First-principles data

According to r²SCAN, Sr6MgNiAg4 (Amm2) has a B_0 of 27 GPa.
At the GGA-PBEsol level, SrCu2Ga (R-3m) shows a B_0 of 60 GPa.
At the r²SCAN level, Ti4Si2N7 (P-3m1) shows a B_0 of 127 GPa.
At the r²SCAN level, Sc6WO12 (R-3) shows a B_0 of 113 GPa.
According to r²SCAN, IrB (F-43m) has a B_0 of 223 GPa.
At the r²SCAN level, Pd3SnO8 (Pm) shows a B_0 of 78 GPa.
According to r²SCAN, SmMnGa (Pnma) has a B_0 of 69 GPa.
At the r2SCAN+rVV10 level, Pb2Bi7Se (R3m) shows a B_0 of 33 GPa.
According to r²SCAN, KBaBi2O6 (Fm-3m) has a B_0 of 124 GPa.
According to r²SCAN, IrSn (P6/mmm) has a B_0 of 175 GPa.
At the r2SCAN+rVV10 level, Sb2TeSe2 (R3m) shows a B_0 of 34 GPa.
According to r²SCAN, NaCaTa2O6 (Pmn21) has a B_0 of 167 GPa.